[GGA-PBE] InGa3AlSb5 (No. 44), +1.2% biaxial strain in the (001) plane (remark: doubtful): strain energy per atom = 1.727 meV/atom
[PBEsol+U] MnSe (R-3m), +1% biaxial strain in the (0001) plane (remark: doubtful: it includes the strain energy of another functional's geometry): strain energy per atom = -0.798 meV/atom
[GGA-PBE] SiTi (No. 225), -1.5% biaxial strain in the (001) plane, other dimensions held (remark: doubtful): strain energy per atom = 8.575 meV/atom
[GGA-PBE] zinc-blende BP (No. 216), +2.25% biaxial strain in the (001) plane: strain energy per atom = 13.54 meV/atom, avg. in-plane stress (+ = tension) = 7.916 GPa
[PET-MAD-S 1.6 (machine-learned potential)] La2BiSb3 (Aem2), -2% biaxial strain in the (001) plane: strain energy per atom = 7.705 meV/atom, avg. in-plane stress (+ = tension) = -2.040 GPa
[PET-OMAD-S (machine-learned potential)] Hf2ZrTiSi4 (No. 6), +1.6% biaxial strain in the (010) plane, other dimensions held: strain energy per atom = 8.289 meV/atom, avg. in-plane stress (+ = tension) = 4.891 GPa
[r²SCAN] InGaAs2 (No. 39), -0.5% uniaxial strain along [001]: strain energy per atom = 0.139 meV/atom, uniaxial tensile stress (negative in compression) = -0.324 GPa
[revPBE] AuInSn3 (No. 9), +0.5% biaxial strain in the (100) plane (remark: doubtful): strain energy per atom = 0.307 meV/atom